Calculated properties

[RPBE] AlN (aluminum nitride) (space group F-43m, no. 216), tensile axis ∥ [100], all other σ_ij = 0: σ_true at 15% tensile strain = 36.8 GPa, σ_true at 17.5% tensile strain = 43.6 GPa, σ_true at 20% tensile strain = 50.1 GPa
[RPBE ΔSCF on r²SCAN+rVV10 geometries] clean (111) surface of rhodium, surface Rh atom (bonded to 9 Rh, and to F of the adsorbate; level with the adsorbate-free surface's top heavy atom; one of 6 alike) beside the adsorbed product of the step WF5* → WF4* + F* (earlier: WF6 dissociates at its bond to F), coverage 1.01 × 10¹⁴ cm⁻² (remark: its lab check passed, but had no case like this; the product may have lower forms): BE(Rh 3d5/2) relative to the Fermi edge with single-line experimental calibration = 306.85 eV, ΔBE(Rh 3d5/2) vs. the substrate peak = -0.37 eV
[DFT-r2SCAN] amorphous In-Zn oxide (In:Zn = 2:1), O atom (bonded to 2 In and 2 Zn; 3.70 Å from the defect) at an O vacancy holding one H (charge -1; as H on metal; the missing O was bonded to 3 In; nearest metals In at 1.7 Å, In at 2.3 Å, In at 2.5 Å, In at 3.0 Å and In at 3.0 Å) (remark: not checked against measurements; a learned potential made the glass; the structure isn't a minimum in HSE06; it may ionize in a larger cell; metals trap two of the electrons, and in HSE06 such forms are almost never as stable as charge +1; without the cell's charged background, about 0.2 eV higher per unit of positive charge; with the core hole its sign may differ): initial-state contribution to the O 1s binding energy shift from the average over O atoms in the defect-free film = 0.33 eV, initial-state ΔBE(O 1s) vs. the same atom without the defect = -0.30 eV
[ωB97M-V/SMD//B3LYP-D4] the transition state in the aqueous oxidation of the Si-Ge bond of Si(GeH3)3-GeH3 (a cluster model of SiGe) by ClO⁻, 3 further explicit waters, etchant at 1 mol/L, one-step oxidation; at this point: Si-O forms, Ge-O forms, Si-Ge breaks and O-Cl breaks: Si-Ge WBO (bond to leaving group) = 0.79, central Si atomic charge (IAO) = 0.36 e, IAO charge q(Ge) of the leaving atom = 0.21 e, Wiberg index of the developing Si···O bond = 0.42
[one-shot HSE06 on r²SCAN+rVV10 orbitals and geometries] freestanding (-111)-oriented monoclinic HfO₂ (P21/c) thin film with a thickness of 6 cation layers, 2×1 in-plane supercell, bare slab, 2 Y replacing Hf plus 1 O vacancy in a 87 Å² cell, dopants in the topmost cation layer (remark: the same calculation in r2SCAN+rVV10 missed its lab check): E_seg (vs. film center, negative = favorable) = -1.192 eV per Y
[DFT-HSE06] polar Pca2₁ phase of HfO₂ with 6.25 cat.% Ca and 6.25 cat.% W, cell and ions relaxed to zero stress, single Hf₂₈Ca₂W₂O₆₄ SQS cell (remark: not checked against measurements): theoretical bandgap energy (counting any defect levels) = 4.11 eV
[r²SCAN+rVV10 with HSE06 band edges] BiSbTe₃ (space group P2/m, no. 10), Bi-site Ag, chemically ordered alloy, elemental reservoirs (Δμ_i = 0 for all species) (remark: an unsure finite-size correction; not checked against measurements): defect formation energy at mid-gap = 0.56 eV, favored charge state for the Fermi level at the gap center = -2 e
[LAK on r²SCAN geometries] amorphous In-Ga oxide (In:Ga = 1:1), O atom (neighbours Ga at 1.84 Å (which has 4 O), In at 2.05 Å (3 O), In at 2.19 Å (5 O); 1.9 Å from the defect) at an O vacancy with one H 3.4 Å away (charge 0; as H on metal; the missing O was bonded to 3 In and 1 Ga; the metals nearest to the vacant site are In at 1.6 Å, Ga at 2.2 Å, In at 2.3 Å, In at 3.3 Å and Ga at 3.6 Å) (remark: not checked against measurements; a learned potential made the glass; this form is never the stable one in HSE06): ¹⁷O isotropic hyperfine coupling constant = -39.4 MHz, smallest-magnitude ¹⁷O A-tensor principal component = -25.7 MHz, intermediate-magnitude principal value of the ¹⁷O hyperfine tensor = -25.8 MHz, largest-magnitude ¹⁷O A-tensor principal component = -66.7 MHz
[RPBE//rev-vdW-DF2] CHOH on Ru(10-15) precovered with 1.8 ethylbenzene molecules per nm², 1.69 nm² cell, PhEt: ethylbenzene (remark: the same calculation in rev-vdW-DF2 missed its lab check on clean surfaces; the clean surface's cell may differ in width): coverage-induced change in adsorption energy from the clean surface (positive if weaker) = 0.20 eV
[HISS] interstitial H near the interface of SiO2 on relaxed Si0.25Ge0.75(001), d = 0.6 Å from interface 2 into Si₀.₂₅Ge₀.₇₅, q = +1: 2 Si neighbours, q = -1: 1 Si neighbours (remark: one site in one model; a metastable level in HSE06; its rebonding leaves an atom further out short of a bond; the same calculation in HSE06 missed its lab check): energy of the +1/0 transition level relative to the valence-band edge of Si₀.₂₅Ge₀.₇₅ = 0.65 eV, energy of the 0/-1 transition level relative to the valence-band edge of Si₀.₂₅Ge₀.₇₅ = 0.23 eV
[PBEsol ΔSCF on r²SCAN+rVV10 geometries] clean (110) surface of tantalum, C atom (in C5H12AlO; bonded to 3 H and Al) of reacted AlMe2(OiPr) (split into C5H12AlO (on Ta) and H (on Ta)), coverage 0.81 × 10¹⁴ cm⁻² (remark: not checked against measurements; other products may be lower; a charge-transfer final state, so the main line may lie higher): C 1s CLS (reference: C bonded to 3 H and Al in gas-phase Al(CH3)2(OiPr), work function φ of the adsorbate-free surface added) = -0.96 eV
[DFT-r2SCAN] P diffusion along the Σ11 (113)[1-10] symmetric tilt grain boundary in fcc Cu (remark: this method missed its lab check): relative energy of substitutional P, referenced to the most stable P state there = 0.00 eV, substitutional phosphorus–copper vacancy pair energy relative to the most stable phosphorus state there = 0.76 eV, energy penalty for P as an interstitial or interstitialcy relative to its most stable state there = 0.67 eV